Computed values

a-InGaZnO4, O atom (bonded to 1 Ga and 2 Zn; to 1 In, 1 Ga and 2 Zn without the defect; 3.81 Å from the defect) at interstitial H (charge -1; as a hydroxyl; nearest metals Ga at 2.3 Å, In at 2.8 Å, In at 2.9 Å, In at 3.2 Å and In at 3.3 Å) by HSE06 on r2SCAN geometries (remark: such values missed their lab check; a learned potential made the glass; it may ionize in a larger cell; metals trap two of the electrons, and in HSE06 such forms are almost never as stable as charge +1; the sign means little, as η is near 1) -> oxygen-17 quadrupolar coupling C_Q -3.15 MHz
amorphous indium gallium oxide with an atomic In:Ga ratio of 1:2, O atom (bonded to 1 In and 2 Ga at 1.87 to 2.21 Å), defect-free, quenched sample 2 by HSE06 on r2SCAN geometries (remark: such values missed their lab check; a learned potential made the glass) -> oxygen-17 quadrupolar coupling C_Q 4.40 MHz
amorphous indium gallium oxide with an atomic In:Ga ratio of 3:1, O atom (bonded to 4 In; 3.38 Å from the defect) at interstitial H (charge -1; as H on metal; nearest metals In at 1.8 Å, In at 2.2 Å, In at 2.5 Å, In at 3.0 Å and In at 3.1 Å) by HSE06 on r2SCAN geometries (remark: such values missed their lab check; a learned potential made the glass; usually not the lowest form at this charge) -> oxygen-17 quadrupolar coupling C_Q 3.20 MHz
amorphous In-Ga-Zn oxide (In:Ga:Zn = 2:1:1), O atom (bonded to 4 In; 2.39 Å from the defect) at an O vacancy holding two H (charge 0; as two H on metals; the missing O was bonded to 1 In, 1 Ga and 1 Zn; nearest metals Zn at 1.5 Å, Ga at 2.0 Å, In at 2.2 Å, Ga at 2.8 Å and Zn at 3.7 Å) by HSE06 on r2SCAN geometries (remark: such values missed their lab check; a learned potential made the glass) -> oxygen-17 quadrupolar coupling C_Q 2.77 MHz
amorphous indium zinc oxide with an atomic In:Zn ratio of 1:3, O atom (bonded to 4 Zn; 3.75 Å from the defect) at an O vacancy holding two H (charge +2; as one H on metal and a hydroxyl; the missing O was bonded to 1 In and 3 Zn; nearest metals Zn at 1.9 Å, Zn at 1.9 Å, In at 2.4 Å, Zn at 2.5 Å and Zn at 3.0 Å) by HSE06 on r2SCAN geometries (remark: such values missed their lab check; a learned potential made the glass) -> oxygen-17 quadrupolar coupling C_Q 0.94 MHz
amorphous In-Ga-Zn-O (In:Ga:Zn = 4:2:3), O atom (bonded to 1 In and 2 Zn; 3.53 Å from the defect) at interstitial H (charge +1; as a hydroxyl; nearest metals In at 2.6 Å, In at 2.6 Å, In at 2.7 Å, Ga at 2.8 Å and In at 3.0 Å) by HSE06 on r2SCAN geometries (remark: such values missed their lab check; a learned potential made the glass) -> oxygen-17 quadrupolar coupling C_Q 4.39 MHz
amorphous In-Ga-Zn-O (In:Ga:Zn = 3:1:1), O atom (bonded to 2 In and 1 Zn at 1.94 to 2.18 Å), defect-free, quenched sample 2 by r²SCAN (remark: such values missed their lab check; a learned potential made the glass) -> oxygen-17 quadrupolar coupling C_Q 4.70 MHz, EFG asymmetry parameter η 0.35
amorphous indium zinc oxide with an atomic In:Zn ratio of 5:1, O atom (bonded to 4 In; 3.70 Å from the defect) at interstitial H (charge -1; as a hydroxyl; nearest metals In at 2.7 Å, In at 2.8 Å, In at 2.8 Å, In at 2.8 Å and In at 2.9 Å) by HSE06 on r2SCAN geometries (remark: such values missed their lab check; a learned potential made the glass; metals trap two of the electrons, and in HSE06 such forms are almost never as stable as charge +1; includes a lasting rearrangement of the glass) -> oxygen-17 quadrupolar coupling C_Q 1.84 MHz